DFT results

* Cu3S2Se2V (Cmm2): r²SCAN computed bandgap energy 1.04 eV
* AgHg3SbO6 (R-3c): SevenNet-l3i5+D3(BJ) (machine-learned potential) B_0 54 GPa
* Al4Cu5Ni (Cm): PET-OMat-S (machine-learned potential) lowest optical phonon frequency at Γ (imaginary shown as negative) 95.86 cm^-1
* Br3Sc (R-3), 2D sheet, thickness of 4 layers: rVV10 energy of cleavage 0.26 J/m^2